Simulation summary

- Au2Cu4MgZn (C222): r2SCAN+SOC (remark: doubtful: it includes the strain energy of another functional's geometry) AuCu2Zn–AuCu2Mg mixing energy (I-4m2 endmembers as reference) 5.468 meV per atom